Calculated properties

[DFT-r2SCAN] Al8Fe4Er(100) surface (I4/mmm, #139), outermost layer ErAl4, subsurface Al: work function = 4.28 eV